r²SCAN predicts that Au<sub>2</sub>Al<sub>2</sub>Se<sub>3</sub>Te (C2) (at 4 GPa) has a low-frequency dielectric constant of 13.6. GGA-PBEsol predicts that LiSnBr<sub>3</sub> (P2<sub>1</sub>/m) has a low-frequency dielectric constant of 14.7. GGA-PBEsol gives CaMg3Sb2N6 (P1) a low-frequency dielectric constant of 10.3. GGA-PBEsol gives RaSr<sub>2</sub>Se<sub>3</sub> (P-3m1) (+2% biaxial strain in the (11-20) plane) a low-frequency dielectric constant of 13.2.